Computed values

[r2SCAN+rVV10] orthorhombic ScSi(001)/rhombohedral MgAl2Se4(0001): d_min (film–substrate) = 3.17 Å, dipole potential step across the interface = 0.32 eV
[r2SCAN+rVV10] Pm-3m Cu3Au(100) on Fm-3m BaO(100): d_min (film–substrate) = 2.09 Å, dipole potential step across the interface = 3.13 eV
[r2SCAN+rVV10] B-ended ReB2(0001) (rhenium diboride type) with a Pt(111) overlayer: W_sep = 3.66 J/m^2, work of adhesion (limited to the metal's work of cohesion) = 3.66 J/m^2, interface spacing = 1.22 Å
[r2SCAN+rVV10 with HSE06 band edges] Pm-3m ScAl3(100) on P4/nmm LaOBr(001) (remark: this method failed a lab check: a barrier's change between two metals on one substrate): n-type SBH = 0.78 eV, p-type SBH = 4.24 eV
[r2SCAN+rVV10] Fm-3m Ir(100) on I4/mmm Ba2HfS4(101): d_min (film–substrate) = 2.32 Å, dipole potential step across the interface = 2.38 eV
[r2SCAN+rVV10 with HSE06 band edges] 2D heterostructure PtSTe/HfSe2: conduction band offset ΔEc (positive if lower in the bottom layer) = 0.875 eV
[r2SCAN+rVV10] orthorhombic Fe3Al2Si4(010)/cubic CdS(110) (remark: this method failed a lab check: work of separation): W_sep = 1.61 J/m^2
[r2SCAN+rVV10 with HSE06 band edges] I4122 CdAs2(100) on P-6m2 InSe(0001): valence band offset ΔEv (positive if lower in the substrate) = 1.14 eV, conduction band offset ΔEc (positive if lower in the substrate) = 0.95 eV
[r2SCAN+rVV10 with HSE06 band edges] Fd-3m ZnRh2O4(110) on F-43m CdSe(110): valence band offset ΔEv (positive if lower in the substrate) = 0.05 eV, conduction band offset ΔEc (positive if lower in the substrate) = 1.59 eV
[r2SCAN+rVV10 with HSE06 band edges] monoclinic Gd3BiO3(100) covered by orthorhombic Ag2SO4(011) (remark: 4f levels left out): valence band offset ΔEv (positive if lower in the substrate) = -2.93 eV, conduction band offset ΔEc (positive if lower in the substrate) = -0.39 eV
[r2SCAN+rVV10] P-4m2 AlInP2(112) [zincblende (110)] on P63/mmc MoS2(0001): W_sep = 0.27 J/m^2, d_min (film–substrate) = 3.28 Å, dipole potential step across the interface = -0.05 eV
[r2SCAN+rVV10 with HSE06 band edges] cubic SrMg(100)/rhombohedral KLaO2(10-14) (remark: this method failed a lab check: a barrier's change between two metals on one substrate): n-type SBH = 1.40 eV, p-type SBH = 3.73 eV
[r2SCAN+rVV10] tetragonal RuIn3(101)/cubic ZnSe(110): W_sep = 0.88 J/m^2, d_min (film–substrate) = 2.46 Å, dipole potential step across the interface = -1.14 eV
[r2SCAN] HfH2/ZnTe(001) Schottky contact: specific interface energy γi = 0.92 J/m^2
[r2SCAN+rVV10] cubic LaPd3(110)/rhombohedral LaAlO3(11-20): d_min (film–substrate) = 2.32 Å, dipole potential step across the interface = 0.14 eV
[r2SCAN+rVV10] Si3N4(10−10) (β-silicon nitride structure) with an Al3Sc(111) overlayer (remark: this method failed its lab check): W_sep = 2.36 J/m^2, work of adhesion (limited to the metal's work of cohesion) = 2.36 J/m^2, θc = 55 deg